According to GGA-PBE, Co2Si-type Ni$_2$Ge (+0.75% (010) biaxial strain) has a DOS within ~0.4 eV of E$_F$ of 0.490 states/eV per atom, an energy relative to the unstrained structure of 0.727 meV/atom and an average in-plane normal stress (+ tensile, − compressive) of 1.417 GPa. According to PET-OMat-S (machine-learned potential), CoAgAl$_2$ (P4/mmm) has a C$_{44}$ of 61.75 GPa, a VRH Poisson's ratio of 0.313, a longitudinal wave speed c$_L$ in a polycrystal of 5.296 km s⁻¹, a transverse acoustic velocity v$_T$ in polycrystalline form of 2.764 km s⁻¹ and a θ$_D$ from the mean sound velocity of 381.3 K. At the MACE-MPA-0+D3(BJ) (machine-learned potential) level, Cu2InGaO4 (P-3m1) (+1.5% uniaxial strain along [0001], other dimensions held) shows a softest optical mode frequency at q = 0 (negative if unstable) of 46.44 cm-1. According to GGA-PBE, ordered Sc$_{0.75}$In$_{0.25}$N (P2$_1$/m) (under uniaxial strain of +1.5% in the [100] direction, other dimensions fixed) has an electron effective mass of 0.45 m₀. At the GFN1-xTB (tight binding) level, ordered Sn$_{0.25}$Si$_{0.75}$C (P$\bar{4}$3m) (uniaxial [111] strain of +0.8%) shows a volume per atom of 12 Å^3/atom. At the GGA-PBEsol level, CrMoN2 (Pmm2) shows a transverse acoustic velocity v$_T$ in polycrystalline form of 4.944 km s⁻¹ and a θ$_D$ from the mean sound velocity of 790.1 K. According to r²SCAN, ordered Sn$_{0.25}$Ge$_{0.75}$ (P$\bar{6}$m2) (+2% (0001) biaxial strain) has an a-axis length of 4.257 angstrom, a lattice constant c of 13.59 angstrom, a volumetric mass density of 5.241 g/cc, an average nearest-neighbour interatomic distance of 2.510 angstrom, a shortest Sn–X distance (X in the first shell) of 2.624 angstrom and a distance from Sn to its farthest first-shell neighbor of 2.847 angstrom. According to PET-MAD-S 1.6 (machine-learned potential), TiPdAgAl (F$\bar{4}$3m) has a formation energy of -0.3 eV per atom.